DFT results

| formula | case | method | remark | result |
|---|---|---|---|---|
| hydroxylated wurtzite ZnO(10-10) with 3.0 on-top OH, 3.0 μ-OH and 3.0 H₂O per square nanometre | Ti atom (in Cl3Ti; bonded to 3 Cl, and to 2 O of the surface) of the adsorbed product of the step O-H* + TiCl4 → O-TiCl3* + HCl, surface coverage 0.75 nm⁻² | r2SCAN on r2SCAN+rVV10 geometries | the product may have lower forms | net Bader charge of the titanium atom in the ground state 2.11 e |
| adsorbate-free Ta (110) facet | F atom (in C4F2; bonded to C; F-C 1.38 Å) of reacted hexafluorobutadiene (split into 4 × F (on Ta) and C4F2 (on Ta)), surface coverage 0.81 nm⁻² | PBEsol ΔSCF on r2SCAN+rVV10 geometries | not checked against measurements; other products may be lower | ΔE_B(F 1s) + Φ(adsorbate-free surface), relative to gaseous C₄F₆ F bonded to C at 1.31 Å -4.56 eV |
| interstitial hydrogen beneath the stepped Rh(211) surface | most favorable subsurface site in the top 2.15 Å for the most weakly adsorbed atom at a coverage of 9.9 H atoms per nm² (7 per supercell), the rest left on the surface | rev-vdW-DF2 | this method missed its lab check on pure metals | energy referenced to hydrogen adsorbed on the surface 0.61 eV |
| hydroxylated monoclinic ZrO2(-111), with 4.5 bridging OH per nm² | reaction O-H* + Zr(OtBu)4 → O-Zr(OtBu)3* + tBuOH (first ligand exchange), 1.33 nm² cell | HSE06-D3(BJ)//r2SCAN+rVV10 | - | slab LUMO energy relative to vacuum after the reaction step (any gaseous product removed) -0.92 eV |